Calculated properties

monoclinic ZrO<sub>2</sub>, Ti-on-Zr substitution next to a Ga-on-Zr substitution, q = 0, S = 1/2, approximately C1 symmetry; PBEsol on HSE06 geometries (remark: a lower, rearranged state exists); net spin on all the Ga atoms 0.00 electrons; net spin on all the O atoms 1.04 electrons; net spin on all the Ti atoms -0.03 electrons; net spin on all the Zr atoms -0.01 electrons
Ni substituting for Se in free-standing monolayer 2H-WSe<sub>2</sub>; dielectric-dependent range-separated hybrid r2SCAN (remark: a charge is only barely stable; such values missed their lab check); transition level above valence band (+1/0) 0.12 eV; transition level below conduction band (+1/0) 2.45 eV; transition level relative to the vacuum level (+1/0) -5.64 eV
antipolar orthorhombic (Pbca) ZrO<sub>2</sub> co-doped with 3.12 cat.% Zn and 3.12 cat.% Mo, cell and ions relaxed to zero stress, single Zr<sub>30</sub>ZnMoO<sub>64</sub> SQS cell; r2SCAN (remark: not checked against measurements); shortest edge of the pseudocubic cell 5.037 Å; middle edge of the pseudocubic cell 5.093 Å; longest edge of the pseudocubic cell 5.257 Å
H<sub>2</sub>F<sub>3</sub>⁻-mediated Si–N bond breaking in the SiH(OH)<sub>2</sub>-NHSiH<sub>3</sub> cluster model of silicon nitride in water, extra explicit waters: 3, etchant: 1 M, mechanism: associative; ωB97M-V/C-PCM//B3LYP-D4 (remark: this method missed its lab check; the change with temperature is unreliable; ωB97M-V's Si-N barriers are far below those from measured etch rates); log10 of the Eyring rate per bond in s⁻¹ (80 °C, 1 mol/L of etchant) 3.4
aluminum ad-atom on a free-standing SnO sheet one layer thick; HSE06 (remark: the same atoms are lower as another defect; depends on the cell's size; not checked against measurements); formation energy when neutral (from fcc Al) 1.12 eV
Si(SiH<sub>3</sub>)<sub>3</sub>-H + H<sub>2</sub>O<sub>2</sub> reaction (aqueous Si-H oxidation, cluster model of Si), concerted (one-step) oxidation with 1 M etchant and no further explicit water molecules; B3LYP-D4/C-PCM (remark: this method missed its lab check; a closed shell was kept, though an open one is lower; B3LYP-D4 and ωB97M-V disagree, so the saddle may be misplaced); Gibbs energy rise at 25 °C (between the two points that set ωB97M-V's barrier) 126.8 kJ/mol
diamond cubic Si (space group Fd-3m), S on Si's site, charge +1, spin 1/2, about Td symmetry; PBEsol on HSE06 geometries; net spin on all the S atoms 0.05 electrons; net spin on all the Si atoms 0.95 electrons
bimolecular gas-phase exchange TiH<sub>2</sub>Cl<sub>2</sub> + BH<sub>3</sub> → TiH<sub>3</sub>Cl + BH<sub>2</sub>Cl; collision-limit rate theory on CCSD(T)//ωB97X-D3(BJ) (remark: not checked against measurements; no saddle was found, and the real rate may be far lower; the pair may be trapped as a complex); log10 of an upper bound on the rate constant in cm³ molecule⁻¹ s⁻¹ (100 °C, high-pressure limit) -25.4; log10 of an upper bound on the rate constant in cm³ molecule⁻¹ s⁻¹ (200 °C, high-pressure limit) -21.9; log10 of an upper bound on the rate constant in cm³ molecule⁻¹ s⁻¹ (300 °C, high-pressure limit) -19.6; log10 of an upper bound on the rate constant in cm³ molecule⁻¹ s⁻¹ (400 °C, high-pressure limit) -17.9